DFT results

[ωB97M-V//ωB97X-D3(BJ)] gaseous CFI, name: fluoroiodomethylene: spin multiplicity of the lowest electronic state = 1
[ωB97M-V//ωB97X-D3(BJ)] gaseous Mo(PH3)⁻, anion of: (phosphine)molybdenum (remark: the ion is at best metastable): spin multiplicity of the lowest electronic state = 6